{"formula": "Si self-diffusion along the Σ3 (111)[1-10] symmetric tilt grain boundary in diamond-cubic Si", "case": "q = 0", "xc": "DFT-PBEsol", "remark": "not checked against measurements; a filled level lies in the conduction band, so the defect's own charge may not be the cell's", "migration barrier of the Si self-interstitial (along [1-10]) [eV]": 0.14, "migration barrier of the Si self-interstitial (along [11-2]) [eV]": 0.14}